Calculated properties

When a LiGdHg$_7$Zn$_7$Se$_8$S$_8$(010) slab (Cm, monoclinic) is calculated with r²SCAN+rVV10, the ionization energy is 5.97 eV.